First-principles data

1. Al(CH3)(iPr-amd) adsorbed on Al-terminated NiAl(100), iPr-amd: N,N'-diisopropylacetamidinate: rev-vdW-DF2 minimum Al(ads)-Al(surf) bond distance 2.51 angstrom, nearest surface Al distance from adsorbate C 2.07 angstrom, nearest surface Al distance from adsorbate N 2.01 angstrom, largest Al-C bond length inside the adsorbate 2.52 angstrom, longest C–C bond in the adsorbed species 1.53 angstrom, Al-N bond length of the adsorbed species 1.99 angstrom
2. aqueous cleavage of the Si-N bond of Si(SiH3)3-NHSiH3 (a cluster model of silicon-rich nitride) by F⁻, 1 M etchant, 3 more waters treated explicitly, associative channel: LC-ωPBE-D3(BJ)/SMD//B3LYP-D4 (remark: this method missed its lab check; the vibrations don't confirm a saddle) G_rel of the 3rd TS (Si-N bond-breaking step, T = 25 °C, zero at isolated reactants) 82.9 kJ mol⁻¹
3. bare wurtzite ZnO(10-10), surface Zn atom (bonded to 3 O, and to N of the adsorbate; 0.1 Å above the adsorbate-free surface's top heavy atom; one of 2 alike) beside the adsorbed product of the step ZrCp(NMe2)3 → Zr(C5H5)(NMe2)2* + NMe2*, coverage 0.75 per nm²: HSE06 ΔSCF on r2SCAN+rVV10 geometries (remark: its lab check passed, but had no case like this; the product may have lower forms) ΔBE(Zn 2p3/2) vs. the substrate peak -0.21 eV
4. YAl3N4 [Cm], Pt substituting for Y (Pt_Y), alloy with ordered site occupancies: DD-RSH-CAM (remark: spin-orbit coupling matters here, and is left out; less sure for a partly filled d or f shell; a charge may not be stable) (2−/3−) thermodynamic transition level above the valence band edge 4.10 eV, (2−/3−) thermodynamic transition level below the conduction band edge 0.16 eV
5. gas-phase oxidative addition Ir(EtCp)(CO) + NH3 → IrH(EtCp)(NH2)(CO): transition-state theory with Eckart tunneling on ωB97M-V//ωB97X-D3(BJ) (remark: this method missed its lab check on rates; needs a change of spin, so may be far slower; overstated, as the saddle lies below the reactants; may be far slower at low pressure; strong spin-orbit coupling is left out) log10 of the singlet-channel high-pressure limiting rate coefficient in cm³ molecule⁻¹ s⁻¹ at 100 °C -9.5, log10 of the singlet-channel high-pressure limiting rate coefficient in cm³ molecule⁻¹ s⁻¹ at 200 °C -10.3, log10 of the singlet-channel high-pressure limiting rate coefficient in cm³ molecule⁻¹ s⁻¹ at 300 °C -10.9, log10 of the singlet-channel high-pressure limiting rate coefficient in cm³ molecule⁻¹ s⁻¹ at 400 °C -11.3
6. gas-phase dissociative ionization e⁻ + SnH(NMe2) → SnH + NMe2⁺ (rearranged) + 2 e⁻: r2SCAN-D4//ωB97X-D3(BJ) (remark: not checked against measurements) thermodynamic threshold energy at 0 K 8.54 eV
7. reactant complex of the gas-phase ligand exchange Ni(tmeda)Cl2 + SiH2I2 → Ni(tmeda)ClI + SiH2ClI, triplet; tmeda: tetramethylethylenediamine: PW6B95-D3(BJ)//ωB97X-D3(BJ) (ωB97X-V for some structures) (remark: not checked against measurements) 298 K enthalpy referenced to the isolated reactants -35.4 kJ mol⁻¹
8. bare Rh(111) surface, ordered monolayer of the alcohol C18H38O (R-OH → RO* + ½ H2, R = octadecyl), areal density 4.02 nm⁻², 1-molecule supercell: BEEF-vdW on rev-vdW-DF2 geometries (remark: this kind of calculation missed its lab check; such changes were mostly too negative) ΔWF upon coating -1.87 eV
9. gaseous AsOBr2, name: dibromooxoarsenic: binary-encounter-Bethe (BEB) theory on G0W0 levels//ωB97X-D3(BJ) (remark: not checked against measurements) electron-impact total ionization cross section (TICS) at 12 eV 0.367 Å², electron-impact total ionization cross section (TICS) at 15 eV 2.27 Å², electron-impact total ionization cross section (TICS) at 20 eV 5.47 Å², electron-impact total ionization cross section (TICS) at 30 eV 9.56 Å², electron-impact total ionization cross section (TICS) at 50 eV 12.7 Å², electron-impact total ionization cross section (TICS) at 70 eV 13.1 Å²
10. a single Pt adatom on Ag(111) under 1.5% of biaxial tension: transition-state theory on RPBE with r2SCAN+rVV10's prefactor (remark: not checked against measurements; only a scale, as the barrier is under 3 kT) k_hop per path along the easiest direction (T = 25 °C) 2.8e+11 s⁻¹, k_hop per path along the easiest direction (T = 100 °C) 4.1e+11 s⁻¹, k_hop per path along the easiest direction (T = 250 °C) 6.4e+11 s⁻¹, k_hop per path along the easiest direction (T = 400 °C) 8.2e+11 s⁻¹
11. clean (100) surface of MgO, ligand transfer O* + SOBr2 → O-SOBr* + Br*, which hands Br to a top Mg atom (originally bonded to 5 O), 1.41 nm² surface cell: rev-vdW-DF2//r2SCAN+rVV10 (remark: not checked against measurements; the ligand ends on another atom) reaction energy with the separated reactants as the zero of energy -1.07 eV
12. one Br atom on free-standing graphene with a single C vacancy whose 3 rim atoms are replaced by N: transition-state theory on rev-vdW-DF2 on r2SCAN+rVV10 geometries (remark: not checked against measurements; bonds of the sheet break open; the atom probably desorbs more easily than it passes; rough, by a factor of ten or more; no tunnelling) decadic logarithm of the rate coefficient in s⁻¹ for surmounting the through-sheet barrier from the landing site at 25 °C -91.1, decadic logarithm of the rate coefficient in s⁻¹ for surmounting the through-sheet barrier from the landing site at 400 °C -34.0
13. an interstitial N2 molecule in amorphous In-Ga-Zn oxide (In:Ga:Zn = 2:2:1), mean over sites beside voids: HSE (remark: a learned potential made the glass; not checked against measurements; a lower hop is often missed; one hop doesn't show how mobile it is; the sites that gave a value needn't be typical) smallest site-to-site hopping barrier of N2 (one hop, charge 0) 1.24 eV
14. near-interface N_O in an a-HfO2/a-InGaZn4O7 stack, interface 2, depth 0.2 Å into a-InGaZn4O7, CN(Hf) = 2, CN(Zn) = 1: HSE (remark: one site in one model; one charge is only metastable; the glass itself may hold the carrier; this method missed its lab check) vertical trap level E_T − E_V(a-InGaZn4O7) for charge -1 → 0 1.41 eV, reorganization energy in the final charge state, q = -1 → 0 1.25 eV, mass-weighted distortion ΔQ (0/-1) 4.4 amu^½ Å
15. HI adsorbed on bare monoclinic HfO2(-111), coverage 0.76 per nm², intact: RPBE-D3//r2SCAN+rVV10 (remark: not checked against measurements; at best metastable, as a reacted form is lower in r2SCAN+rVV10) adsorption energy (negative if bound) -0.42 eV
16. 4H-silicon carbide, Sc-vacancy pair (Sc_Si–V_C), 4H polytype, charge +1, on the C site with 4 Si at 1.88 to 1.90 Å and the Si site with 4 C at 1.88 to 1.89 Å, atom: C with 3 Si at 1.84 to 1.85 Å and 1 Sc at 2.17 Å, 2.2 Å from the defect: PBEsol ΔSCF on r2SCAN geometries (remark: such values missed their lab check) C 1s BE shift referenced to the same crystallographic site in the pristine host -0.52 eV, C 1s core-level binding energy shift relative to the average over C sites in the perfect crystal -0.49 eV
17. free-standing Hf0.5Zr0.5O2 slab (parent phase: tetragonal P42/nmc, orientation: (101), cation layers: 3), indexed on a 3.6 × 3.6 × 5.2 Å cell, Hf and Zr in alternate planes, in-plane lattice relaxed, with areas as cut, bare: r2SCAN+rVV10 (remark: not checked against measurements) in-plane ε_min relative to the bulk lattice parameters, tensile positive -6.38 %, maximum principal in-plane strain vs. the bulk lattice (tensile > 0) -4.85 %
18. HF-mediated Si–Ge bond scission in the SiGe model cluster Si(GeH3)(SiH3)(OH)-GeH3 in water, 1 M etchant, 3 more waters treated explicitly, associative channel: ωB97M-V/C-PCM//B3LYP-D4 (remark: this method missed its lab check; ωB97M-V's barriers for Ge and SiGe are far above those from measured etch rates) maximum Gibbs energy rise from the reactants or any minimum to a later transition state at 25 °C 85.8 kJ mol⁻¹, common logarithm of the transition-state theory (TST) rate per bond per second in 1 molar etchant at 25 °C -2.2
19. amorphous In-Ga-Zn oxide (In:Ga:Zn = 1:2:1), O atom (bonded to 1 In, 2 Ga and 1 Zn; 2.94 Å from the defect) at an O vacancy (charge 0; the missing O was bonded to 1 In and 2 Ga; nearest metals Ga at 1.5 Å, Ga at 1.6 Å, In at 2.3 Å, Zn at 2.9 Å and Zn at 2.9 Å): LAK on r2SCAN geometries (remark: such values missed their lab check; a learned potential made the glass) C_Q(¹⁷O) 2.99 MHz
20. SiH2I on Co/Si-terminated CoSi(100) at an initial Co adatom coverage of 20.5 × 10¹⁴ cm⁻², surface cell area 1.17 nm²: rev-vdW-DF2 (remark: an adsorbed state may be short-lived) nearest surface Co distance from adsorbate Si 2.25 angstrom, nearest surface Co distance from adsorbate H 1.63 angstrom, nearest surface Co distance from adsorbate I 2.72 angstrom, largest Si-H bond length inside the adsorbate 1.70 angstrom, Si-I bond length of the adsorbed species 2.58 angstrom
21. β-Ga2O3, clean (010) surface, ordered monolayer of the sulfonic acid C4H10O3S (R-SO3H → RSO3* + H*, R = butyl, H* on a surface anion): rev-vdW-DF2 (remark: not checked against measurements; the uncoated surface has a lower, rebuilt form; a small difference, which magnifies errors) grafting energy per additional molecule between grafting densities of 1.46 and 2.91 nm⁻² (negative = favourable) -2.7 eV, grafting energy per additional molecule between grafting densities of 2.91 and 4.37 nm⁻² (negative = favourable) -2.4 eV
22. vacancy-compensated Zn-doped Pca2₁ ZrO2, Zn on 3.12% of cation sites and vacancies on 1.56% of O sites, ε = +2% (biaxial), (001) film, Zr31ZnO63 SQS supercell, uniform P reversal, oxygen moving across the cation planes via a Pbcm structure: DFT-LDA (remark: the same calculation in r2SCAN+rVV10 missed its lab check; real films switch at far lower fields) intrinsic switching field from the maximum slope of the energy path, forward 13.0 MV/cm, homogeneous-switching coercive field from the path's steepest slope, backward 13.0 MV/cm
23. a-In-Zn-O (cation ratio In:Zn = 1:1), metal with a share of the trapped electrons at an O vacancy (charge 0): r2SCAN ΔSCF (remark: not checked against measurements; a learned potential made the glass; some sites may ionize in a larger cell; some sites include a lasting rearrangement of the glass) Zn 2p XPS binding-energy shift from the element's average in the defect-free film (mean over 10 Zn-occupied sites) 0.20 eV, minimum Zn 2p core-level binding-energy shift over 10 Zn sites (relative to the Zn mean in the defect-free film) -0.09 eV, shift in Zn 2p core-electron binding energy (ΔCEBE) from the Zn average of the film without defects, maximum of 10 zinc sites 0.46 eV, dispersion (1 s.d.) of zinc 2p core-level shifts among the 10 such sites occupied by zinc 0.19 eV
24. product complex of the gas-phase reaction CoCp(CO)2 + SiF(OSiH3)3 → CoF(CO)2 + Si(OSiH3)3(cyclo[CHCHCHCHCH]), singlet; second reactant: a molecular model of a fluoride; surface modeled: silica: ωB97X-D3(BJ) Si–C separation for the bond created by the reaction 1.88 angstrom, Mayer bond order for the silicon–carbon bond established in the course of the reaction 0.96
25. niobium (Nb) [Im-3m], freestanding 3.99 nm thick membrane with (110) surface orientation, made, 17-atomic-layer film with current flowing along [1-1-1] at 300 K: RPBE on rescaled r2SCAN geometries (remark: not checked against measurements; a lower magnetic state may have been missed) Sharvin conductance per unit width 77.6 G₀/nm, area-normalized ballistic conductance 1.50 ×10¹⁵ S/m², Sharvin conductance per unit area relative to the bulk value 0.815, bulk-normalized conductivity (CRTA, same τ as bulk) 0.694
26. ditantalum nitride (Ta2N) [P-3m1], freestanding 1.24 nm thick membrane with (10-10) surface orientation, made, 14-layer slab, Ta-terminated on both sides, outermost Ta–Ta interlayer spacing 0.89 Å before relaxation: RPBE on rescaled r2SCAN geometries (remark: not checked against measurements) energy ΔE above the bulk crystal at T = 0 K with Ta metal as the reservoir for atoms in excess of stoichiometry 0.335 eV per atom, E_excess/A_nominal at 0 K (surplus atoms vs. metallic Ta) 2.45 J/m2
27. In(OH)2(H2O)–AsH2 + H2O (aqueous In–As cleavage, InAs cluster model), hydrolysis in pure water, 6 additional explicit water molecules: ωB97M-V/C-PCM//B3LYP-D4 (remark: this method missed its lab check; includes the metal's uptake of water; the metal may hold too few waters) ΔG_RC relative to isolated reactants (T = 25 °C) -39.8 kJ mol⁻¹, Gibbs energy of TS1 with respect to the separated reactants at 25 °C, step with 2 H transfers 91.7 kJ mol⁻¹, G_rel of the intermediate (bond retained, no new ligand but H₂O on the metal, T = 25 °C, isolated reactants as zero) 25.2 kJ mol⁻¹, Gibbs free energy of TS2 (In–As bond cleavage) relative to the separated reactants at 25 °C 19.7 kJ mol⁻¹, ΔG of the product complex vs. separated reactants (25 °C) 16.5 kJ mol⁻¹
28. amorphous SiO2 with 4.1 F per nm², etch step (*O)2SiF2 + CHF3(g) → (*O)SiF3 + *OCHF2 (CHF3 breaking the Si-O back bond; once the site has reacted with 1 HF), at the Si that starts bonded to F at 1.56, F at 1.57, O at 1.60 and O at 1.60 Å, whose 1.60 Å bond breaks, 1.45 nm² cell: transition-state theory on RPBE//r2SCAN+rVV10 (remark: r2SCAN+rVV10 missed its lab check on barriers; one patch of a glass that a learned potential made; one site of one small amorphous model; the surface is metastable, as it has a lower form) log10 of the forward rate per vacant site (s⁻¹) from the gas at a reactant partial pressure of 1 Torr and 25 °C -50.2, log10 of the forward rate per vacant site (s⁻¹) from the gas at a reactant partial pressure of 1 Torr and 250 °C -28.1, log10 of the forward rate per vacant site (s⁻¹) from the gas at a reactant partial pressure of 1 Torr and 600 °C -16.1
29. NH3-assisted hydrolysis of the Si–Si bond in the silicon cluster model SiH(SiH3)(OH)-SiH3 in aqueous solution, 1 M etchant, 3 more waters treated explicitly, associative channel: r2SCAN-D4/SMD//B3LYP-D4 (remark: this method missed its lab check) ΔG of the product complex vs. separated reactants (25 °C) -73.6 kJ mol⁻¹
30. abstraction Ta(CH3)3Cl2(g) + CF3(g) → Ta(CH2)(CH3)2Cl2(g) + CHF3(g): PW6B95-D3(BJ)//ωB97X-D3(BJ) (remark: the same calculation in ωB97M-V missed its lab check on transition metals' reaction enthalpies) enthalpy of reaction at 298 K -34.3 kJ mol⁻¹
31. zinc-blende SiGe [F-43m], B-F pair (B_Ge–F_i), chemically ordered alloy, defect charge -1, total spin 1/2, approximate point group Cs: r2SCAN on HSE06 geometries (remark: this charge is never the stable one; probably depends on the cell's size) integrated spin density summed over all B sites 0.00 electrons, integrated spin density summed over all F sites 0.04 electrons, integrated spin density summed over all Ge sites 0.56 electrons, integrated spin density summed over all Si sites 0.41 electrons
32. silicon carbodiimide nitride (Si2CN4) [Aea2], Cu substituting for Si (Cu_Si): r2SCAN with HSE06 band edges (remark: less sure for a partly filled d or f shell; an unsure finite-size correction; the carriers may be the host's own; a charge may not be stable; the host's gap may be too narrow; this method missed its lab check) (2−/3−) thermodynamic transition level above the valence band edge 4.66 eV, (2−/3−) thermodynamic transition level below the conduction band edge 1.11 eV